formula  space group  theory  result
Sc3O3(AsO4)  R3m  r2SCAN shifted to the HSE06 gap  onset of direct absorption at 1 per μm 6.45 eV; calculated onset above band gap 0.20 eV; onset of direct absorption at 10 per μm 6.83 eV; direct absorption at 589 nm 0.00 per μm; efficiency of an ideal solar cell 0.5 μm thick by direct absorption 0.0 %
Sr$_3$BiN  No. 194  r2SCAN+rVV10  bulk modulus 34 GPa
PuMg<sub>4</sub>N<sub>5</sub>  I4/m, No. 87  r2SCAN shifted to the HSE06 gap  calculated onset above band gap 0.19 eV; onset of direct absorption at 10 per μm 2.63 eV; direct absorption at 589 nm 0.00 per μm; efficiency of an ideal solar cell 0.5 μm thick by direct absorption 12.8 %
La$_2$CoIr$_4$As$_3$  No. 115  DFT (r2SCAN)  volume 18.3 Å³/atom
Ba$_2$Ru$_3$O$_8$  No. 12  DFT (r2SCAN)  bulk modulus 119 GPa
CsAgCdF$_6$  No. 74  DFT (r2SCAN)  nearest neighbours (Ag–F) 1.94 Å; nearest neighbours (Cd–F) 2.18 Å; nearest neighbours (Cs–F) 2.90 Å
Ba$_4$Ni  No. 221  DFT (r2SCAN)  bulk modulus 13 GPa
Ca$_2$Mg$_7$  No. 166  DFT (r2SCAN)  colour CIELAB (L*) 90; colour CIELAB (a*) 0.00; colour CIELAB (b*) 2; colour CIELAB (C*) 2